HSE06-D3(BJ)//r2SCAN+rVV10 gives the reaction O-H* + TiBr4 → O-TiBr3* + HBr on amorphous SiO2 with 4.1 OH per nm² (1.45 nm² cell) (remark: r2SCAN+rVV10 missed its lab check on barriers; a higher saddle may lie on the way; a lower path may exist; one patch of a glass that a learned potential made; the slab has a lower form) a transition-state level, with the zero of energy at the separated reactants of -0.33 eV.